First-principles data

## V2SiN2S2 (P-6m2), O substituting for N (3-fold site), under -2.4% of biaxial strain in the (0001) plane (on the ordered crystal's own axes), 1 in 8
DFT (PBE) results
remark: doubtful
cell spin magnetic moment: 0.015 μB
largest local magnetic moment (spin contribution): 0.002 μB

## Li-Mg-Pd-Hg compound LiMgPdHg (No. 216)
PET-OMat-S (machine-learned potential) results
average volume per atom: 17.4 Å³/atom

## GeSb2Te4 (R3m), I substituting for Te (next to 3 Sb), 1 in 16
PET-OMat-S (machine-learned potential) results
substitution energy: 0.08 eV

## nickel indium antimonide (Ni3In2Sb2) (No. 12)
DFT (r2SCAN) results
average DOS within approximately ±0.2 eV of the Fermi level: 0.388 states/eV per atom

## In2AsSb (No. 115), neutral arsenic vacancy (V_As), 32-site supercell, all Δμ = 0 relative to the elemental phases
DFT (r2SCAN) results
defect formation energy: 2.96 eV

## In6Te2SSe3, 2D sheet
revPBE results
remark: doubtful: it includes the strain energy of another functional's geometry
enthalpy of mixing from the two-dimensional end members In2TeSe and In2SSe of the same structure type: -7.534 meV/atom

## Na2CuTiS4 (P-6m2), Cl substituting for S (next to 3 Ti), 25% Cl
PBE+U results
average DOS within approximately ±0.4 eV of the Fermi level: 0.360 states/eV per atom

## In2GaPAs2 (100) (No. 119), t_film = 4.2 Å
DFT (PBE) results
calculated energy gap: 1.31 eV

## BiSb3SSe5 (No. 8)
DFT (LDA) results
remark: doubtful: the gap is so narrow that the bands may be inverted
conduction-band effective mass: 0.13 mₑ

## WRuSi (P31m), neutral W-on-Si antisite (3-fold site), 27-atom cell, from the pure elements
DFT (PBEsol) results
defect formation energy: 2.47 eV

## silver tantalum sulfide (AgTaS3) (No. 63), sulfur-site arsenic (As_S) (4-fold site), 1-in-18 replacement
PET-OMAD-S (machine-learned potential) results
substitution energy: 1.55 eV

## Ba4Sn3PbS8 (P1)
DFT (PBE) results
alloy formation enthalpy from the P21/c parent compounds BaSnS2 and BaPbS2: 2.728 meV/atom

## tungsten molybdenum telluride (WMoTe4) (No. 31), 2D sheet, 1-layer-thick film
PBE+D3(BJ) results
work function Φ: 4.39 eV

## indium aluminum nitride (InAl3N4) (No. 6), neutral nitrogen vacancy (V_N) (site 3 of 4), 32-site supercell, all Δμ = 0 relative to the elemental phases
DFT (PBEsol) results
remark: doubtful: it includes the strain energy of another functional's geometry
defect formation energy: 4.35 eV

## VWS2Se2 (No. 156), tungsten-site niobium (Nb_W), 1-in-4 replacement
PBE+D3(BJ) results
lattice constant a: 3.240 Å
unit cell dimension c: 12.09 Å
average of the 6 shortest interatomic distances from the doping site: 2.502 Å
change in average atomic volume: 0.759 %

## zirconium titanium nitride (ZrTiN2) (No. 166), neutral zirconium-on-titanium antisite defect (Zr_Ti), 28-site supercell, all Δμ = 0 relative to the elemental phases
DFT (PBE) results
defect formation energy: 0.07 eV